We ran r2SCAN on Zn_Ga substitutional defect at the interface between Ag(110) and GaAs(110) (incorporated dose: 2.2x10^14 at/cm2) (remark: the reference site may not be converged; an idealized interface; this method failed its lab check on Si and Ge) and found that its segregation energy from bulk GaAs is -0.66 eV. When Se in place of Si at the interface of SiO2 on Si(001), graded model (0.42×10¹⁴ per cm²) is calculated with r2SCAN (remark: another sort of site lies lower; an idealized interface; this method failed its lab check), the segregation energy from bulk Si is -0.80 eV and the dopant-induced potential step at the SiO2/Si interface (positive when SiO2 bands rise relative to Si) is -0.01 eV. When substitutional C on the Si site at the C54-TiSi2(311)/Si(111) interface (incorporated dose: 0.43x10^14 at/cm2) is calculated with r2SCAN (remark: another sort of site lies lower; the contact is strongly strained; an idealized interface; this method failed its lab check), the segregation energy from bulk Si is -0.84 eV and the E_seg (bulk C54-TiSi2 → interface) is -2.18 eV. When Sn in place of Ge or Si at the interface of Ti5Si3(0001) on Si0.5Ge0.5(111) (0.63×10¹⁴ per cm²) is calculated with r2SCAN (remark: another sort of site lies lower; the contact is strongly strained; an idealized interface; this method failed its lab check), the segregation energy from bulk Si0.5Ge0.5 is -0.55 eV and the segregation energy from bulk Ti5Si3 is -0.83 eV. We ran r2SCAN on Al in place of Si at the interface of IrSi(001) on Si(111) (1.3×10¹⁴ per cm²) (remark: another sort of site lies lower; the contact is strongly strained; an idealized interface; this method failed its lab check) and found that its segregation energy from bulk Si is -1.48 eV, its segregation energy from bulk IrSi is -0.40 eV and its relative solute energy in bulk IrSi (solute in bulk Si taken as zero) is -1.08 eV. We ran r2SCAN on O as an interstitial at the interface of C49-TiSi2(131) on Si(111) (0.65×10¹⁴ per cm²) (remark: another sort of site lies lower; an idealized interface; this method failed its lab check) and found that its segregation energy from bulk Si is -0.71 eV, its impurity segregation energy at the interface with respect to the C49-TiSi2 bulk is -2.66 eV and its change in electron barrier height upon doping is -0.01 eV. We ran r2SCAN on interfacial Al_Si in the C49-TiSi2(021)/Si(110) contact (incorporated dose: 0.6x10^14 at/cm2) (remark: the contact is strongly strained; the reference site may not be converged; an idealized interface; this method failed its lab check) and found that its segregation energy from bulk Si is -1.16 eV and its impurity segregation energy at the interface with respect to the C49-TiSi2 bulk is -0.05 eV. When N in place of Si at the interface of SiO2 on Si(001), rough model (1.69×10¹⁴ per cm²) is calculated with r2SCAN (remark: another sort of site lies lower; the reference site may not be converged; a lone dopant may differ; an idealized interface; this method failed its lab check), the segregation energy from bulk Si is -1.80 eV. We ran r2SCAN on O in place of As at the interface of In0.5Al0.5As on In0.5Ga0.5As(001) (1.44×10¹⁴ per cm²) and found that its segregation energy from bulk In0.5Ga0.5As is -1.00 eV, its segregation energy from bulk In0.5Al0.5As is -0.02 eV, its partitioning energy (bulk In0.5Al0.5As minus bulk In0.5Ga0.5As) is -0.98 eV and its change in the band offsets of In0.5Al0.5As relative to In0.5Ga0.5As is 0.03 eV. When NiGe(010)/Ge(001) interface with Al substituted for Ge (incorporated dose: 1.55x10^14 at/cm2) is calculated with HSE06 (remark: a lone dopant may differ; an idealized interface; the same calculation in r2SCAN failed its lab check), the segregation energy from bulk Ge is -1.28 eV, the segregation energy from bulk NiGe is -0.23 eV and the relative solute energy in bulk NiGe (solute in bulk Ge taken as zero) is -1.05 eV. When Mn in place of Al or In at the interface of In0.5Al0.5As on InP(001) (1.43×10¹⁴ per cm²) is calculated with r2SCAN, the segregation energy from bulk InP is -0.03 eV, the segregation energy from bulk In0.5Al0.5As is -0.01 eV and the partitioning energy (bulk In0.5Al0.5As minus bulk InP) is -0.02 eV. When interfacial Zr_Ti in TiSi(101)/Si(001) (incorporated dose: 1.69x10^14 at/cm2) is calculated with HSE06 (remark: an idealized interface; the same calculation in r2SCAN failed its lab check), the segregation energy from bulk TiSi is -0.04 eV and the change in electron barrier height upon doping is -0.01 eV.